Simulation summary

Compound	System	Functional	Remark	Shortest interfacial As-Ni bond, adsorbate As to substrate Ni [angstrom]
adsorbed AsH₃ on bare Ni(111)	intact molecule, surface coverage 1.20 nm^-2	vdW-DF2	at best metastable, as a reacted form is lower in r2SCAN+rVV10	2.40